Computed values

DFT (LDA) predicts that a (10-10) film of Zr3O (about 8 Å thick) has a vacuum work function of 2.8 eV.

DFT (LDA) predicts that the (10-10) surface of Y6MoSb2 in P-62m (14.0 Å film) has a vacuum work function of 3.2 eV.

hybrid DFT (HSE06) predicts that the (10-10) surface of YRh4Ga2Al in R-3m (5.0 Å film) has a vacuum work function of 3.9 eV.

DFT-PBEsol predicts that the (100) surface plane of LiRaAgAs2 in I-4m2, #119 (film thickness 6.9 Å) has a vacuum work function of 2.8 eV.

DFT (r2SCAN) predicts that the (11-20) surface plane of BaMg2Ag4Zn in R-3m, #166 (film thickness 6.9 Å) has a vacuum work function of 3.3 eV.

DFT (LDA) predicts that the (100) surface of SrMgPdSi2 in I-4m2 (6.3 Å film) has a vacuum work function of 3.4 eV.

mTASK predicts that the (100) surface plane of CaMg5La2 in I4/mmm, #139 (film thickness 12.4 Å) has a vacuum work function of 2.7 eV.

hybrid DFT (HSE06) predicts that a (010) film of Ca2PdAu (about 9 Å thick (on the ordered crystal's own axes), with Cu for the outermost Au) has a vacuum work function of 2.9 eV.